{"compound": "Ti2FeIn2", "space_group": "I4/mmm", "method": "r2SCAN meta-GGA", "calculated density [g/cm³]": 6.91, "energy relative to competing phases [meV/atom]": 149, "E_coh [eV/atom]": 3.86, "D(EF) [per eV per atom]": 0.57}
{"compound": "AgTe", "space_group": "#113", "method": "r²SCAN+D4", "modulus of rigidity [GPa]": 11, "Young's modulus E [GPa]": 30}
{"compound": "Ra3Ga3NbSi2O14", "space_group": "P321", "method": "r2SCAN meta-GGA", "net magnetic moment μ [μ_B/atom]": 0.00}
{"compound": "Pb4O3Br2", "space_group": "#55", "method": "HSE06+D3", "computed energy band gap [eV]": 2.56}
{"compound": "Y3Ni2Si2I", "space_group": "P63/mmc", "method": "r2SCAN meta-GGA", "surface energy weighted by Wulff facet area fractions [J m-2]": 0.66, "proportion of the equilibrium particle surface occupied by the dominant facet type [%]": 64, "flatness of the Wulff construction": 3.71, "Wulff shape elongation": 1, "sphericity of the Wulff shape": 0.70, "ΔEf (5 nm particle) [eV/atom]": -0.830}
{"compound": "Li2HgSn2F12", "space_group": "R-3", "method": "r²SCAN+rVV10", "modulus of rigidity [GPa]": 25, "Young's modulus E [GPa]": 65}
{"compound": "GdBi11Ge12Te36", "space_group": "#5", "method": "r²SCAN+rVV10", "volume per atom [A^3/atom]": 34.1}
{"compound": "aluminum sulfide (Al2S3)", "space_group": "#12", "method": "DD-RSH-CAM", "computed DD-RSH-CAM band gap [eV]": 3.13, "measured": "Al2S3 (P61): band gap = 4.1 eV"}
{"compound": "GdNi3", "space_group": "P3m1", "method": "r2SCAN meta-GGA", "calculated density [g/cm³]": 9.70, "energy relative to competing phases [meV/atom]": 35, "E_coh [eV/atom]": 4.78, "D(EF) [per eV per atom]": 0.80}
{"compound": "Sc5PdGe2", "space_group": "#63", "method": "r2SCAN meta-GGA", "volume per atom [A^3/atom]": 20.2}
{"compound": "Ru3Rh2ZnSi4", "space_group": "C2/m", "method": "r2SCAN meta-GGA", "calculated density [g/cm³]": 9.07, "energy relative to competing phases [meV/atom]": 74, "E_coh [eV/atom]": 5.59, "D(EF) [per eV per atom]": 0.20}
{"compound": "Ag2CuSeBr2", "space_group": "Imm2", "method": "r2SCAN meta-GGA", "computed energy band gap [eV]": 0.00}
{"compound": "Ge5V6O25", "space_group": "#148", "method": "r2SCAN meta-GGA", "net magnetic moment μ [μ_B/atom]": 0.00}
{"compound": "RhIrPt", "space_group": "#164", "method": "r2SCAN meta-GGA", "modulus of rigidity [GPa]": 132, "Young's modulus E [GPa]": 346}
{"compound": "CeTi14Sn4TcO40", "space_group": "P-1", "method": "r2SCAN meta-GGA", "ΔEf [eV/atom]": -2.92}
{"compound": "Ti3N2Cl2", "space_group": "#166", "method": "r2SCAN meta-GGA", "ΔEf [eV/atom]": -1.83}